| Formula | Space group | Case | Method | Result |
|---|---|---|---|---|
| AgAuSn8 | C222 | - | GGA-PBEsol | DOS within ~0.4 eV of EF 0.441 states/eV per atom; ω_max(Γ) of the simulation cell 147.9 cm^-1 |
| ZrMo2NbN4 | P4/mmm | - | GGA-PBEsol | E_f -0.88 eV per atom |
| LuMgTi4Co6 | I4/mmm | - | GGA-PBEsol | atomic volume 13.4 Å^3/atom |
| Mg3NiO4 | Pm-3m | uniaxial strain ε = -1.5% along [110] | SCAN+rVV10 | maximum site-projected spin moment 1.557 μ_B |
| TiTaS3Se | P3m1 | - | r2SCAN-L | DOS within ~0.2 eV of EF 0.423 states/eV per atom |
| Ga5PAsSb3 | R3m | under biaxial strain of -0.8% in the (10-10) plane | r²SCAN | c-axis lattice parameter 50.80 Å; volumetric mass density 5.317 g/cm^3; average distance from each atom to its closest neighbor 2.495 Å; shortest P nearest-neighbour distance 2.350 Å; maximum first-shell bond length around phosphorus 2.512 Å; ε⊥ (normal to the (10-10) plane) 0.553 % |
| Cs2SrCl4 | I4/mmm | lattice parameters set to Cs2CaCl4 values | r²SCAN | calculated bandgap energy 5.84 eV |
| SrAg5 | F-43m | at 1 gigapascals | HSE06 | lowest zone-center optical phonon frequency (negative if imaginary) 51.67 cm^-1 |